DFT results

We ran r²SCAN ΔSCF on r²SCAN+rVV10 geometries on a B atom (in B2H5; bonded to 4 H and B) of the adsorbed product of the step B2H6 → H* + B2H5* (B2H6 dissociates at its B-H bond) on clean Co(0001) surface (coverage 1.19 per nm²) (remark: not checked against measurements; the product may have lower forms) and found that its vacuum-referenced B 1s binding-energy shift (work function of the adsorbate-free surface added) vs. gas-phase B2H6 (B bonded to 4 H and B) is -3.18 eV, its B 1s core-level shift in the initial-state approximation (referenced to B bonded to 4 H and B in gas-phase B2H6, with the pre-adsorption work function added) is 0.13 eV and its final-state contribution ΔE_final to the B 1s BE shift from B bonded to 4 H and B in gaseous B2H6 (vacuum-referenced by adding the adsorbate-free surface's work function) is -3.31 eV.